triclinic Rb2Ga2B2P4O16(OH)2 (P-1, #2) / r2SCAN meta-GGA / total magnetic moment per atom 0.0 Bohr magnetons per atom